DFT results

Compound	Case	Method	Remark	Result
amorphous InGaZnO4 cooled from the melt at 270 K/ps	O atom (neighbours Ga at 1.84 Å (which has 4 O), Ga at 1.91 Å (4 O), Zn at 2.00 Å (4 O); 3.77 Å from the defect) at an O vacancy holding one H (charge 0; as H on metal; the missing O was bonded to 1 In, 1 Ga and 1 Zn; nearest metals Ga at 1.3 Å, Zn at 2.2 Å, In at 2.3 Å, In at 3.1 Å and Ga at 3.5 Å)	HSE06 on r2SCAN geometries	a learned potential made the glass; it may ionize in a larger cell; this form is never the stable one in HSE06	s contribution to the local spin moment in the PAW sphere 0.005 electrons; p spin population ρ_p inside the atom's PAW sphere 0.026 electrons
a-GaZnO (Ga:Zn = 1:2)	O atom (neighbours Ga at 1.84 Å (which has 4 O), Zn at 1.92 Å (3 O), Zn at 1.93 Å (4 O); 2.74 Å from the defect) at an O vacancy with one H 2.1 Å away (charge 0; as H on metal; the missing O was bonded to 1 Ga and 3 Zn; the metals nearest to the vacant site are Ga at 1.7 Å, Zn at 2.1 Å, Zn at 2.4 Å, Zn at 2.4 Å and Zn at 3.3 Å)	HSE06 on r2SCAN geometries	a learned potential made the glass; it may ionize in a larger cell; this form is never the stable one in HSE06	s contribution to the local spin moment in the PAW sphere 0.013 electrons; p spin population ρ_p inside the atom's PAW sphere 0.041 electrons
amorphous 1:3:6 indium-gallium-zinc oxide	O atom (neighbours Ga at 1.87 Å (which has 3 O), Zn at 1.88 Å (3 O), Zn at 2.10 Å (4 O), Zn at 2.23 Å (4 O); 4.03 Å from the defect) at an O vacancy holding one H (charge 0; as H on metal; the missing O was bonded to 2 Ga and 2 Zn; nearest metals Zn at 2.0 Å, Zn at 2.1 Å, Ga at 2.1 Å, Ga at 2.3 Å and Zn at 3.1 Å)	LAK on r2SCAN geometries	a learned potential made the glass; this form is never the stable one in HSE06	s contribution to the local spin moment in the PAW sphere 0.005 electrons; p spin population ρ_p inside the atom's PAW sphere 0.068 electrons
a-InGaO (In:Ga = 2:1)	O atom (neighbours Ga at 1.87 Å (which has 3 O), In at 2.14 Å (5 O), In at 2.25 Å (5 O), In at 2.33 Å (6 O); 2.59 Å from the defect) at an O vacancy (charge +1; the missing O was bonded to 2 In and 1 Ga; nearest metals Ga at 1.8 Å, In at 2.1 Å, In at 2.3 Å, In at 3.2 Å and Ga at 3.3 Å)	r2SCAN meta-GGA	a learned potential made the glass; the structure isn't a minimum in HSE06; it may ionize in a larger cell; this form is never the stable one in HSE06	s contribution to the local spin moment in the PAW sphere 0.007 electrons; p spin population ρ_p inside the atom's PAW sphere 0.046 electrons
amorphous Ga-Zn oxide (Ga:Zn = 5:1)	Ga atom (neighbours O at 1.86, 1.90, 1.99, 2.11, 2.22 and 2.22 Å; nearest metal Ga at 2.89 Å; 5.14 Å from the defect) at an O vacancy holding one H (charge 0; as H on metal; the missing O was bonded to 3 Ga; nearest metals Ga at 2.0 Å, Ga at 2.0 Å, Ga at 2.1 Å, Ga at 3.2 Å and Ga at 3.4 Å)	r2SCAN meta-GGA	a learned potential made the glass; it may ionize in a larger cell; this form is never the stable one in HSE06	s contribution to the local spin moment in the PAW sphere 0.010 electrons; p spin population ρ_p inside the atom's PAW sphere 0.005 electrons; d-projected spin population within the atomic PAW sphere 0.000 electrons
amorphous 3:2:1 indium-gallium-zinc oxide	H atom (neighbours Zn at 1.74 Å (which has 4 O), Zn at 1.80 Å (4 O); nearest O at 2.55 and 2.60 Å) at an O vacancy with one H 2.8 Å away (charge 0; as H on metal; the missing O was bonded to 1 In, 1 Ga and 2 Zn; the metals nearest to the vacant site are Ga at 2.0 Å, In at 2.0 Å, Zn at 2.2 Å, Zn at 2.5 Å and In at 3.6 Å)	LAK on r2SCAN geometries	a learned potential made the glass; it may ionize in a larger cell; this form is never the stable one in HSE06	s contribution to the local spin moment in the PAW sphere 0.025 electrons
amorphous 5:1:6 indium-gallium-zinc oxide	H atom (neighbours In at 1.88 Å (which has 4 O), In at 2.01 Å (5 O), In at 2.15 Å (5 O); nearest O at 2.45 and 2.54 Å) at an O vacancy with one H 3.5 Å away (charge 0; as H on metal; the missing O was bonded to 3 In; the metals nearest to the vacant site are In at 2.0 Å, In at 2.3 Å, In at 2.5 Å, In at 2.8 Å and Zn at 3.4 Å)	LAK on r2SCAN geometries	a learned potential made the glass; it may ionize in a larger cell; this form is never the stable one in HSE06	s contribution to the local spin moment in the PAW sphere 0.005 electrons
a-GaZnO (Ga:Zn = 1:5)	Zn atom (neighbours O at 1.89, 1.94, 1.97 and 2.22 Å; nearest metal Zn at 2.92 Å; 6.52 Å from the defect) at an O vacancy holding one H (charge 0; as H on metal; the missing O was bonded to 2 Ga and 1 Zn; nearest metals Ga at 1.7 Å, Zn at 2.0 Å, Ga at 2.9 Å, Zn at 3.0 Å and Zn at 3.3 Å)	LAK on r2SCAN geometries	a learned potential made the glass; it may ionize in a larger cell; this form is never the stable one in HSE06	s contribution to the local spin moment in the PAW sphere 0.004 electrons; p spin population ρ_p inside the atom's PAW sphere 0.002 electrons; d-projected spin population within the atomic PAW sphere 0.001 electrons